Simulation summary

We ran LDA on GaAl2N3 in P3m1 (P3m1 order with 17% unlike pairs) (remark: doubtful: it includes the strain energy of another functional's geometry) and found that its formation energy per atom is -1.45 eV per atom.
We ran r²SCAN on a two-dimensional crystal of TiSnTaTe<sub>6</sub> and found that its formation energy per atom is -0.41 eV per atom.
We ran MACE-MPA-0 (machine-learned potential) on TaCo2Cu in P3m1 and found that its formation energy per atom is 0.24 eV per atom.
We ran GGA-PBE on ErLa<sub>15</sub>Ni<sub>13</sub> in Amm2, no. 38 and found that its formation energy per atom is -0.19 eV per atom.
We ran SCAN on MgMnO<sub>2</sub> in Cm, no. 8 (remark: not the ground state; doubtful: it includes the strain energy of another functional's geometry) and found that its formation energy per atom is -2.33 eV per atom.
We ran revTPSS on Ta<sub>2</sub>O<sub>5</sub> in Pmm2, no. 25 (remark: doubtful: it includes the strain energy of another functional's geometry) and found that its formation energy per atom is -2.70 eV per atom. Measurements on Ta2O5 (phase not stated) find a formation enthalpy of -489 kcal/mol (298 K).
We ran vdW-DF-cx on ordered W<sub>0.5</sub>Mo<sub>0.5</sub>O<sub>3</sub> in Amm2, no. 38 and found that its formation energy per atom is -2.22 eV per atom.
We ran PET-OMat-S (machine-learned potential) on ThV<sub>2</sub>H<sub>2</sub> in P6/mmm, no. 191 and found that its formation energy per atom is 0.04 eV per atom.
When HfGe3O8 in Amm2 is calculated with GGA-PBEsol, the formation energy per atom is -2.04 eV per atom.
We ran BLYP on L21-TiNi<sub>2</sub>Al and found that its formation energy per atom is -0.64 eV per atom.
When CoNi<sub>3</sub>Si<sub>4</sub> in Pm, no. 6 is calculated with GGA-PBEsol, the formation energy per atom is -0.61 eV per atom.
When BaMgB8 in Pmn21 is calculated with RPBE (remark: doubtful: it includes the strain energy of another functional's geometry), the formation energy per atom is -0.04 eV per atom.
When YInGa<sub>4</sub>Al<sub>2</sub>N<sub>8</sub> in Cm, no. 8 is calculated with PW91 (remark: doubtful: it includes the strain energy of another functional's geometry), the formation energy per atom is -0.67 eV per atom.
We ran GGA-PBE on SnCuPF in P4/mmm and found that its formation energy per atom is -0.67 eV per atom.
We ran PET-OMat-S (machine-learned potential) on PdVSi<sub>2</sub> in Pmc2<sub>1</sub>, no. 26 and found that its formation energy per atom is -0.39 eV per atom.
When LaAu<sub>2</sub>Si<sub>2</sub> in I4/mmm, no. 139 is calculated with BLYP (remark: doubtful: it includes the strain energy of another functional's geometry), the formation energy per atom is -0.49 eV per atom.